First-principles data

* WVSi₂C₄ [P3m1, #156]: SG4 formation energy per atom 0.1 eV atom⁻¹
* Au₄PtNi₃ [R-3m, #166]: EAM (force field) volume per atom 15 Å³ per atom